Calculated properties

structurally rearranged amorphous Si<sub>3</sub>N<sub>4</sub> surface bearing NH<sub>2</sub> and NH groups, one impact of a neutral 50 eV Ar atom, tilted 55° from normal incidence, impact parameter 1.34 Å relative to H 2.4 Å under the top and 1.36 Å relative to N 3.0 Å under the top, 0 K, depth referenced to the highest host atom (negative above) by r2SCAN molecular dynamics (remark: one trajectory, not a mean; a learned potential made the glass) → E<sub>kin</sub> of the slab at 0.8 fs 0.00 eV, E<sub>kin</sub> of the slab at 5 fs 0.00 eV, E<sub>kin</sub> of the slab at 9.2 fs 0.00 eV, E<sub>kin</sub> of the slab at 13.4 fs 0.02 eV, E<sub>kin</sub> of the slab at 17.6 fs 0.17 eV, E<sub>kin</sub> of the slab at 22 fs 1.19 eV
clean Si(100)-p(2×2) (buckled dimers) + 13.5 F/nm², one impact of a neutral 25 eV H atom, θ = 0°, aim point 0.1 Å from the topmost Si atom, impact parameters 1.30 Å to F at 0.8 Å above the top and 1.50 Å to F at 0.6 Å above the top, T = 0 K, depth positive below the host's topmost atom and negative above by r2SCAN molecular dynamics (remark: the pseudopotentials make the closest collision's repulsion too low; one trajectory, not a mean) → E<sub>kin</sub> of the slab at 0.1 fs 0.00 eV, E<sub>kin</sub> of the slab at 1 fs 0.00 eV, E<sub>kin</sub> of the slab at 2 fs 0.00 eV, E<sub>kin</sub> of the slab at 2.9 fs 0.00 eV, E<sub>kin</sub> of the slab at 4 fs 0.13 eV, E<sub>kin</sub> of the slab at 4.5 fs 0.80 eV